Task: estimate the DD-PBE0 on HSE06 geometries result for the Fe_Ga–Ca_Ga pair in wurtzite gallium nitride (P6_3mc, hexagonal) (charge +1, spin 5/2, about Cs symmetry, nucleus: N with 3 Ga at 1.97 Å and 1 Ca at 2.31 Å, 5.3 Å from the atom with the most spin) (remark: the ground state is unsure).
Answer: ¹⁴N Fermi contact hyperfine constant 4.64 MHz, ¹⁴N dipolar HFCC A_dip (A∥ = A_iso + 2A_dip) 6.64 MHz, ¹⁴N nuclear quadrupole coupling constant 3.52 MHz and integrated spin magnetization in the atom's Voronoi volume 0.696 electrons

Task: estimate the HSE06 result for the Mg_Al–C_N pair in wurtzite aluminum nitride (charge -1, spin 1/2, about C3v symmetry, nucleus: N with 3 Al at 1.84 to 1.86 Å and 1 Mg at 2.01 Å, 3.34 Å from the atom with the most spin, mean of 3 alike).
Answer: ¹⁴N Fermi contact hyperfine constant 3.13 MHz, ¹⁴N dipolar HFCC A_dip (A∥ = A_iso + 2A_dip) 1.31 MHz, ¹⁴N nuclear quadrupole coupling constant -0.55 MHz, quadrupole asymmetry parameter 0.40, integrated spin magnetization in the atom's Voronoi volume 0.022 electrons and s-orbital spin population in the atom's PAW sphere 0.001 electrons

Task: estimate the PBEsol on HSE06 geometries result for S on N's site next to a vacancy of B in BN (F-43m) (charge -1, spin 1/2, about C3v symmetry, nucleus: N with 4 B at 1.55 to 1.60 Å, 4.81 Å from the atom with the most spin, mean of 3 alike).
Answer: ¹⁴N Fermi contact hyperfine constant 3.29 MHz, ¹⁴N dipolar HFCC A_dip (A∥ = A_iso + 2A_dip) 0.83 MHz, ¹⁴N nuclear quadrupole coupling constant -0.22 MHz and integrated spin magnetization in the atom's Voronoi volume 0.014 electrons

Q: What does HSE06 give for the Hf_Si–Ge_Si pair in β-silicon nitride (P6_3/m, hexagonal) (charge -1, spin 1/2, about C1 symmetry, nucleus: N with 3 Si at 1.72 to 1.76 Å, 3.18 Å from the atom with the most spin) (remark: this charge is never the stable one)?
A: The ¹⁴N Fermi contact hyperfine constant is 34.1 MHz, the ¹⁴N dipolar HFCC A_dip (A∥ = A_iso + 2A_dip) is 1.81 MHz, the ¹⁴N nuclear quadrupole coupling constant is -2.09 MHz, the quadrupole asymmetry parameter is 0.25, the integrated spin magnetization in the atom's Voronoi volume is 0.064 electrons and the s-orbital spin population in the atom's PAW sphere is 0.010 electrons.